C40 vanadium disilicide / HSE06 hybrid DFT / formation energy from the elements -0.54 eV per atom; vs expt.: formation enthalpy = -125.52 kJ/mol, or -0.43364 eV/atom (298 K)
MoSi (P2$_1$3, cubic) / DFT (PBEsol) / formation energy from the elements -0.43 eV per atom
NbMo$_2$Pt (Ama2, orthorhombic) / PET-MAD-S 1.6 (machine-learned potential) / formation energy from the elements -0.25 eV per atom
La$_6$AsPSe$_4$ (C2/m, monoclinic) / DFT (PBEsol) / formation energy from the elements -1.91 eV per atom
MgLaY (I4mm, tetragonal) / r²SCAN+SOC / formation energy from the elements -0.07 eV per atom
Ba$_3$Pd$_3$Zn$_3$Ga$_2$Si (Cm, monoclinic) / WC (remark: doubtful: it includes the strain energy of another functional's geometry) / formation energy from the elements -0.53 eV per atom
Nb4Rh4SbP3 (P-43m) / DFT (PBEsol) / formation energy from the elements -0.41 eV per atom
AgAuCdSiS4 (I-4) / MACE-MPA-0 (machine-learned potential) / formation energy from the elements -0.38 eV per atom
Sn$_3$PO$_4$F$_3$ (R3, rhombohedral) / SevenNet-l3i5 (machine-learned potential) / formation energy from the elements -2.06 eV per atom
silicon dioxide (I-4, tetragonal) / HSE06 hybrid DFT / formation energy from the elements -2.93 eV per atom; vs expt.: SiO2 (phase not stated): formation enthalpy = -910.9 kJ/mol (298.15 K, solid)
In$_2$AlAs$_2$P (Cm, monoclinic) / DFT (PBEsol) / formation energy from the elements -0.29 eV per atom
InAl3P2SbAs (Amm2) / DFT-LDA / formation energy from the elements -0.32 eV per atom
CsKO2Cl (Cm) / SOGGA / formation energy from the elements -1.24 eV per atom
CsYZnSe$_3$ (Cmcm, orthorhombic) / r²SCAN+D3(BJ)-ATM+SOC (remark: doubtful: it includes the strain energy of another functional's geometry) / formation energy from the elements -1.67 eV per atom
BaHgIn$_3$ (I-4m2, tetragonal) / r2SCAN meta-GGA / formation energy from the elements -0.49 eV per atom
CdHgVO4 (Cm) / r²SCAN+D3(BJ) (remark: doubtful: it includes the strain energy of another functional's geometry) / formation energy from the elements -1.57 eV per atom
BaScSi (P4/nmm) / mBEEF / formation energy from the elements -0.51 eV per atom
AlNbO4 (I41md) / MACE-MPA-0 (machine-learned potential) / formation energy from the elements -2.88 eV per atom
Pd$_2$AgSn$_2$ (P3m1, trigonal) / HSE06 hybrid DFT (remark: doubtful: it includes the strain energy of another functional's geometry) / formation energy from the elements -0.48 eV per atom
Sn$_2$Si$_2$CGe$_3$ (Amm2, orthorhombic) / r2SCAN meta-GGA / formation energy from the elements 0.38 eV per atom
ZrNbCGa (P-3m1) / PET-MAD-S 1.6 (machine-learned potential) / formation energy from the elements -0.73 eV per atom
MgCdZn$_2$S$_4$ (Amm2, orthorhombic) / DFT (PBEsol) / formation energy from the elements -0.88 eV per atom
SrSnP (P4/nmm, tetragonal) / DFT (PBEsol) / formation energy from the elements -0.78 eV per atom
Tl$_2$LiIrCl$_6$ (I4/m, tetragonal) / DFT-LDA (remark: doubtful: it includes the strain energy of another functional's geometry) / formation energy from the elements -1.10 eV per atom